DFT results

Crystal  Space group  System  Method  Remark  Result
tetragonal CSe2  P4_2/mnm, tetragonal  at 3 GPa  r2SCAN+D3(BJ)  -  lowest zone-centre optic mode frequency (negative when imaginary) 55.63 cm-1
tetragonal InMnTi2  P4/mmm, tetragonal  at 4 GPa  DFT (r2SCAN)  -  a-axis length 3.062 angstrom; unit-cell edge length c 6.623 angstrom; crystal density 7.101 g/cm3; average nearest-neighbour interatomic distance 2.649 angstrom; minimum first-shell distance around Ti 2.562 angstrom; distance from Ti to its farthest first-shell neighbor 3.062 angstrom
tetragonal Rh4SrP3  P4/mmm, tetragonal  +2.4% shear strain between [110] and [001]  PBEsol+DMFT  -  calculated energy gap 0.00 eV
ZnTe  F-43m  +3.38% shear strain between [110] and [001]  hybrid DFT (HSE06)  -  average nearest-neighbour interatomic distance 2.646 angstrom; minimum first-shell distance around Te 2.646 angstrom; distance from Te to its farthest first-shell neighbor 2.677 angstrom
monoclinic SnHgCu2SeS2Te  Cm, monoclinic  -  PBEsol+D3(BJ)  doubtful: it includes the strain energy of another functional's geometry  formation enthalpy -0.23 eV per atom
tetragonal NiPdCo2Fe4  P4mm, tetragonal  at 2 GPa  DFT-PBEsol  -  V/N 11.4 A^3/atom
hexagonal Rh3W  P6_3/mmc, hexagonal  -  MS1  -  electronic DOS in a window of about ±0.2 eV centered on the Fermi energy 0.707 states/eV per atom
triclinic C16H16N2O4  P-1, triclinic  -  HISS  -  calculated energy gap 5.21 eV